| Formula | Space group | System | Method | Remark | Result |
|---|---|---|---|---|---|
| amorphous InGaZnO$_4$ cooled from the melt at 3 K/ps | - | In atom (neighbours O at 2.07, 2.11 and 2.18 Å; H at 1.70 Å; nearest metal Ga at 3.32 Å; 1.7 Å from the defect) at interstitial H (charge -1; as H on metal; nearest metals In at 1.7 Å, Zn at 2.5 Å, Ga at 2.7 Å, Ga at 2.7 Å and Ga at 3.6 Å) | LAK ΔSCF on r²SCAN geometries | not checked against measurements; a learned potential made the glass; usually not the lowest form at this charge; includes a lasting rearrangement of the glass; without the cell's charged background, about 0.2 eV higher per unit of positive charge | In 3d BE shift vs. mean In BE of the defect-free film 0.54 eV |
| alpha-quartz SiO2 | P3221 | Hf on Si's site next to a vacancy of O, net spin 1 μB at charge +1 and 0 μB at charge 0 | DD-r²SCAN | one charge is never the lowest (negative U) | configuration-coordinate difference ΔQ between the q = +1 and q = 0 equilibrium geometries 2.72 amu^½ Å; largest atom displacement on changing charge state, +1/0 0.32 angstrom |